{"compound": "magnesium molybdenum nitride Mg3MoN3", "space_group": "Cmcm", "method": "DFT (r2SCAN)", "unit cell dimension a [Å]": 8.382, "b [Å]": 8.706, "cell length c [Å]": 4.438, "ρ_calc [g/cm^3]": 4.325, "mean nearest-neighbour (NN) spacing [Å]": 2.025, "separation of the closest pair of atoms [Å]": 1.942}
{"compound": "TaPd14Cu", "space_group": "P4/mmm", "system": "Fe substituting for Pd (site 3 of 5), 1 in 28", "method": "DFT (r2SCAN)", "unit cell dimension a [Å]": 5.543, "cell length c [Å]": 7.699, "mean distance between the dopant and its 12 nearest neighbours [Å]": 2.752, "relative variation of the volume per atom [%]": -0.391}